Calculated properties

gas-phase ion-pair formation e⁻ + AsCl2(NEtMe) → AsCl2⁻ + NEtMe⁺ (rearranged) + e⁻; CCSD(T)//ωB97X-D3(BJ) (remark: not checked against measurements; a ground state's spin is unsure); reaction threshold energy from thermochemistry at 0 K: 6.07 eV